First-principles data

Bi<sub>2</sub>Ga<sub>7</sub>P<sub>2</sub>Sb<sub>3</sub> (R3m, #160) was studied in PET-OMat-S (machine-learned potential), where its bulk modulus K equals 45 GPa.

Within MACE-MPA-0 (machine-learned potential), the Mo-Co compound Mo<sub>5</sub>Co (Cmmm, #65) is found to have a bulk modulus K of 261 GPa.

the Sc-In compound Sc<sub>5</sub>In<sub>3</sub> (C2/m, #12) was studied in MACE-MPA-0 (machine-learned potential) (remark: doubtful), where its bulk modulus K equals 63 GPa.

Within MACE-MPA-0 (machine-learned potential), the Rh-Co-In-Al compound RhCoInAl (F-43m, #216) is found to have a bulk modulus K of 157 GPa.